DFT results

Q: What does PET-OMat-S (machine-learned potential) give for ordered GeS0.5Te0.5 (Pm, #6) (+1.6% biaxial strain in the (100) plane, other dimensions held)?
A: The strain-induced change in total energy is 2.018 meV atom⁻¹ and the direction-averaged in-plane stress σ_ip (positive for tension) is 0.669 GPa.

Q: What does SCAN give for WCdMg2Te6 (Pmmn, #59) (remark: doubtful: it includes the strain energy of another functional's geometry)?
A: The E_form is -0.1 eV/atom.

Q: What does DFT-PBEsol give for ordered Ga0.5Al0.5As0.5Sb0.5 (R3m, #160)?
A: The lowest ω_opt(Γ) (< 0 if imaginary) is 52.25 cm^-1.

Task: estimate the DFT-r2SCAN result for SnSi3CGe3 (Pm, #6).
Answer: cell length a 6.625 Å, b 3.780 Å, cell length c 6.717 Å, crystal density 4.527 g/cm3, mean nearest-neighbor separation 2.207 Å and lattice angle β of the conventional cell 109.3 degrees

Q: What does DFT-PBE give for Sn8AuPt (C222, #21) (+1.2% biaxial strain in the (010) plane)?
A: The strain-induced change in total energy is 1.939 meV atom⁻¹ and the direction-averaged in-plane stress σ_ip (positive for tension) is 1.153 GPa.

Task: estimate the TPSS result for Ta4HfC2N3 (R3m, #160) (at 8 GPa).
Answer: electronic density of states near the Fermi level (within about 0.2 eV) 0.291 states/eV per atom

Task: estimate the optB88-vdW result for GeF4 (I4/mmm) (at 2 GPa).
Answer: calculated VBM–CBM gap 4.1 eV

Task: estimate the DFT-PBE result for VSeO4 (P21/c, #14) (spins ferromagnetic).
Answer: net magnetization 0.2 μB per atom

Q: What does DFT-PBEsol give for InBP2 (R3m) (-1.2% biaxial strain in the (0001) plane)?
A: The cell length a is 3.585 Å, the cell length c is 18.92 Å, the crystal density is 4.436 g/cm3, the mean nearest-neighbor separation is 2.112 Å, the shortest bond length from P to its first coordination sphere is 1.934 Å and the longest P bond length in the first coordination shell is 2.152 Å.

Q: What does PW91 give for Ni2Mn2N (Cmmm, #65) (at 12 GPa)?
A: The net magnetization is 1.2 μB per atom.

Q: What does DFT (LDA) give for ZnCoO2 (Cm, #8)?
A: The net magnetization is 0.0 μB per atom.

Q: What does DFT-PBEsol give for ZnSiO3 (Ibam, #72) (+0.75% uniaxial strain along [100])?
A: The calculated VBM–CBM gap is 3.5 eV.

Q: What does PET-OMat-S (machine-learned potential) give for Pb11Si (P1, #1)?
A: The polycrystalline shear modulus in the Voigt-Reuss-Hill approximation is 8.21 GPa and the VRH-averaged elastic modulus E is 22.92 GPa.

Task: estimate the HSE06@PBE result for RuOS (Pmn21, #31) (+0.8% biaxial strain in the (001) plane).
Answer: calculated direct band gap 2.905 eV

Q: What does PET-OMAD-S (machine-learned potential) give for zincblende GaN?
A: The energy relative to wurtzite is 4.09 meV atom⁻¹.

Task: estimate the LAK result for Ga4As3Bi (Pmm2) (+0.75% biaxial strain in the (001) plane).
Answer: electronic density of states near the Fermi level (within about 0.2 eV) 0.005 states/eV per atom